Calculations on the reaction SiCl2(g) + H* → SiHCl2* (insertion in a surface bond) at a surface C atom at a step's edge on H-covered (0001) surface of the 4H polytype of SiC, with bilayer steps (2.62 nm² surface cell) with r²SCAN+rVV10 yield a d(Si-C) of the new bond, product of 1.90 angstrom and a d(Si-H) of the new bond, product of 1.46 angstrom.